Q: What does GGA-PBEsol give for triclinic InGa5P4As2 [P1, #1]?
A: The mean electron mass is 0.08 m_e.

Q: What does GGA-PBEsol give for SrPt2Cu3 [P6/mmm] (on the lattice of SrPt2Au3)?
A: The resistivity times mean free path, ρλ (along c) is 11.20 10⁻¹⁶ Ω m².

Task: estimate the BLYP result for CsNaIn2Br4 [P2/m] (remark: doubtful: it includes the strain energy of another functional's geometry).
Answer: energy of formation -1.29 eV/atom

Q: What does PET-MAD-S 1.6 (machine-learned potential) give for Y2PdAl6 [P-3m1] (remark: without LO-TO splitting)?
A: The top optical phonon is 324 cm-1.

Task: estimate the GGA-PBEsol result for monoclinic MgBe2Se3 [Cc, #9].
Answer: mean electron mass 0.38 m_e

Q: What does r²SCAN give for tetragonal MnCuZn6 [P4/mmm, #123]?
A: The density of states within about 0.2 eV of the Fermi level is 0.267 states/eV per atom, the spin polarisation near the Fermi level is -23.85 % and the largest spin moment on one atom is 3.658 μB.

Task: estimate the SevenNet-l3i5 (machine-learned potential) result for triclinic ZnScAlSSe3 [P1, #1].
Answer: lowest optical phonon at the zone centre (negative if imaginary) 63.80 cm⁻¹

Task: estimate the rev-vdW-DF2 result for monoclinic Au2In2S3Se [C2, #5].
Answer: calculated smallest direct gap 1.367 eV

Task: estimate the PET-OMAD-S (machine-learned potential) result for rhombohedral InGaAl2N4 [R3m, #160] (-3.6% biaxial strain in the (0001) plane).
Answer: energy relative to the unstrained cell 38.79 meV/atom and mean in-plane stress, positive in tension -15.50 GPa

Q: What does r2SCAN+rVV10 give for Ag2CdTiS2Te2 [Fmm2]?
A: The calculated smallest direct gap is 0.660 eV.

Q: What does GGA-PBEsol give for tetragonal TaNb5Fe2 [I4/mmm, #139]?
A: The bulk modulus is 199 GPa.

Q: What does HSE06 give for trigonal HgZnSSe [P3m1, #156] (+3% biaxial strain in the (0001) plane)?
A: The calculated smallest direct gap is 0.867 eV.

Task: estimate the HSE06 result for orthorhombic CsNa2Bi [Pmmn, #59].
Answer: calculated band gap 0.38 eV

Task: estimate the GGA-PBEsol result for triclinic ZnCdAl3GaO8 [P-1, #2].
Answer: mean electron mass 0.29 m_e

Task: estimate the PBEsol+SOC result for tetragonal Zr4CoPd [P4/mmm, #123].
Answer: net moment 0.09 μB/atom

Task: estimate the PET-OMat-S (machine-learned potential) result for tetragonal ZrTa2Mo [P4/mmm, #123].
Answer: energy of formation -0.02 eV/atom